DFT results

## Li2HgCl3I in P1
rev-vdW-DF2 results
remark: doubtful
hole eff. mass (directional harmonic avg.): 2.279 m_e

## LaZnSi in I-4m2
r2SCAN+D4 results
remark: doubtful: it includes the strain energy of another functional's geometry
formation energy: -0.70 eV atom⁻¹